DFT (PBEsol) predicts that the extrinsic stacking fault on (1 1 1) with displacement vector 1/6[1 1 -2] on each of two planes in fcc Rh (remark: not checked against measurements) has a stacking fault energy of 0.214 J/m².
RPBE gives the extrinsic stacking fault on (1 1 1) with displacement vector 1/6[1 1 -2] on each of two planes in fcc Au (remark: not checked against measurements) a stacking fault energy of 0.026 J/m².
r2SCAN meta-GGA predicts that the extrinsic stacking fault on (1 1 1) with displacement vector 1/6[1 1 -2] on each of two planes in fcc Al (remark: not checked against measurements) has a stacking fault energy of 0.138 J/m².
r2SCAN meta-GGA predicts that the superlattice extrinsic stacking fault on (1 1 1) with displacement vector 1/3[-1 -1 2] on each of two planes in L12 Al3Li (remark: not checked against measurements) has a stacking fault energy of 0.094 J/m².
r2SCAN meta-GGA gives the stacking fault on (0 0 1) with displacement vector 1/4[1 1 0] in C54 TiSi2 (cell axes named in order of increasing length, a, b, c) (remark: not checked against measurements) a stacking fault energy of 0.187 J/m².